A surface Ir atom (bonded to O and 9 Ir, and to N of the adsorbate; 1.1 Å below the adsorbate-free surface's top heavy atom; one of 2 alike) beside intact adsorbed NH on O-covered Ir(111) (0.25 ML, fcc sites, 2×2) (coverage 0.98 per nm²) was studied in r²SCAN+rVV10, where its bond distance R(Ir–O) equals 2.06 Å, its smallest bonded Ir–Ir distance equals 2.66 Å, its max. Ir-Ir bond distance equals 2.87 Å and its d(Ir–N_ads) equals 2.01 Å.